Calculated properties

wurtzite GaN [P63mc], Li on Ga's site next to a vacancy of N, charge 0, spin 1/2, about Cs symmetry, nucleus: Ga with 3 N at 1.89 to 1.90 Å, 3.47 Å from the atom with the most spin by r2SCAN on HSE06 geometries (remark: this charge is never the stable one) -> CQ(⁶⁹Ga) 81.8 MHz, atomic spin population (Voronoi partitioning) 0.148 electrons
beta-Ga2O3 [C2/m], F on O's site next to Li on Ga's site, charge +2, spin 3/2, on the Ga site with 4 O at a mean 1.84 Å and the O site with 4 Ga at a mean 2.01 Å, about Cs symmetry, nucleus: Ga with 4 O at 1.82 to 1.89 Å, 3.55 Å from the atom with the most spin, mean of 2 alike by DD-PBE0 on HSE06 geometries (remark: the ground state is unsure) -> CQ(⁶⁹Ga) 25.7 MHz, atomic spin population (Voronoi partitioning) -0.006 electrons